First-principles data

| Formula | Symmetry | Case | Theory | Remark | WF [eV] | experimental value |
|---|---|---|---|---|---|---|
| orthorhombic TiSi₂ | Fddd | (113) face, outer planes as cut: Ti/Ti/Si/Si at depths of 0.0/0.6/0.8/1.4 Å, axes: 4.8 × 8.3 × 8.5 Å | optB88-vdW//rev-vdW-DF2 | not checked against measurements | 3.4 | TiSi2 (Fddd): work function = 3.95 eV |